compound; symmetry; functional; result
monoclinic Ni₅IrSe₁₂ (nickel iridium selenide); C2/m; r2SCAN+rVV10; "ωp 1.94 eV; RMS Fermi velocity 3.89 ×10⁵ m/s; ρ0λ product 55.5 ×10⁻¹⁶ Ω m²; ωp,min 1.68 eV; max. plasma freq. 2.07 eV; resistivity scaling figure of merit ρλ for the best axis 50.5 ×10⁻¹⁶ Ω m²"
TiNbCo; Cmcm; r2SCAN; "ωp 3.97 eV; RMS Fermi velocity 4.49 ×10⁵ m/s; ρ0λ product 15.2 ×10⁻¹⁶ Ω m²; ωp,min 3.18 eV; max. plasma freq. 4.51 eV; resistivity scaling figure of merit ρλ for the best axis 12.1 ×10⁻¹⁶ Ω m²"
triclinic intermetallic Nb₂V₅Mo₄; P1̄; r2SCAN; "ωp 5.41 eV; RMS Fermi velocity 4.11 ×10⁵ m/s; ρ0λ product 7.77 ×10⁻¹⁶ Ω m²; ωp,min 4.80 eV; max. plasma freq. 5.96 eV; resistivity scaling figure of merit ρλ for the best axis 6.20 ×10⁻¹⁶ Ω m²"
cubic Fe₂HfSb (iron hafnium antimonide); Fm3̄m; r2SCAN; "ωp 3.42 eV; RMS Fermi velocity 4.92 ×10⁵ m/s; ρ0λ product 21.8 ×10⁻¹⁶ Ω m²"
orthorhombic intermetallic EuPdIn₂; Cmcm; r2SCAN; "ωp 3.98 eV; RMS Fermi velocity 5.03 ×10⁵ m/s; ρ0λ product 17.2 ×10⁻¹⁶ Ω m²; ωp,min 3.80 eV; max. plasma freq. 4.29 eV; resistivity scaling figure of merit ρλ for the best axis 15.4 ×10⁻¹⁶ Ω m²"
orthorhombic intermetallic Y₃Au₄Zn₂; Amm2; r2SCAN; "ωp 4.34 eV; RMS Fermi velocity 5.17 ×10⁵ m/s; ρ0λ product 14.5 ×10⁻¹⁶ Ω m²; ωp,min 3.79 eV; max. plasma freq. 5.03 eV; resistivity scaling figure of merit ρλ for the best axis 9.61 ×10⁻¹⁶ Ω m²"
monoclinic Er₂CoGe₂ (erbium cobalt germanide); C2/m; r2SCAN; "ωp 1.97 eV; RMS Fermi velocity 2.43 ×10⁵ m/s; ρ0λ product 32.9 ×10⁻¹⁶ Ω m²; ωp,min 1.73 eV; max. plasma freq. 2.09 eV; resistivity scaling figure of merit ρλ for the best axis 29.0 ×10⁻¹⁶ Ω m²"
monoclinic Sc₂Mo₂C₃ (scandium molybdenum carbide); C2/m; r2SCAN; "ωp 2.64 eV; RMS Fermi velocity 3.77 ×10⁵ m/s; ρ0λ product 29.2 ×10⁻¹⁶ Ω m²; ωp,min 2.08 eV; max. plasma freq. 3.26 eV; resistivity scaling figure of merit ρλ for the best axis 18.9 ×10⁻¹⁶ Ω m²"